Computed values

BEEF-vdW gives tetragonal scandium oxyfluoride in P41212 a theoretical widest gap near the Fermi level of 4.263 eV and a theoretical gap between filled and empty levels of 4.263 eV. DD-RSH-CAM predicts that orthorhombic CuHgSI in Pna21 has a theoretical widest gap near the Fermi level of 2.260 eV and a theoretical gap between filled and empty levels of 2.260 eV. mBEEF gives Cu_i^0 in monoclinic Ga3Al2P3Sb2 in Cm (supercell of 30 atoms) a theoretical widest gap near the Fermi level of 0.220 eV and a theoretical gap between filled and empty levels of 0.000 eV. HSE predicts that Ga_B in monoclinic Rb3BAs2 in C2/c (Ga doping level: 12.5%) has a theoretical widest gap near the Fermi level of 1.887 eV and a theoretical gap between filled and empty levels of 1.887 eV.